Calculated properties

SnHgSe3 (P3m1, no. 156), two-dimensional structure, 2 layers | PBEsol+D3 | calculated band gap 0.00 eV
ordered Mg0.75Cd0.25O (C2/m, no. 12), (010) facet, 7.7 Å film | PBE0@PBE | calculated band gap 2.99 eV
Al4As3F3 (Cm, no. 8) | HSE06@PBE | calculated band gap 2.73 eV
ordered Ge0.25Sn0.75O2 (P2/m, no. 10) | GW (G0W0@PBE) | calculated band gap 2.47 eV
Al2InN3 (Cmc2_1, no. 36), (110) facet, 9.8 Å film | PBE0@PBE | calculated band gap 3.48 eV
Pd3Pt2, film with its surfaces parallel to the (100) planes, about 8 Å thick ({211} on the underlying cubic axes) | DFT-PBEsol | calculated band gap 0.00 eV
ordered Al0.6Ga0.4P0.8Sb0.2 (Cm, no. 8) | PBE0@PBE | calculated band gap 2.09 eV
CaLiP (P-62m, no. 189) | HSE06@PBE | calculated band gap 2.32 eV
AlInO3 (R3c, no. 161) | HSE06@PBE | calculated band gap 4.07 eV
W3Ag (Fm-3m, no. 225) | DFT-r2SCAN | calculated band gap 0.00 eV
HfSiC2 (R3m, no. 160), (11-20) facet, 8.2 Å film | DFT-PBE | calculated band gap 0.75 eV
GaScO3 (C2/m, no. 12), (100) facet, 12.5 Å film | DFT-PBEsol | calculated band gap 3.52 eV